r2SCAN gives monoclinic Nb₂VC₂ (101) (C2/m) a work function of 3.60 eV.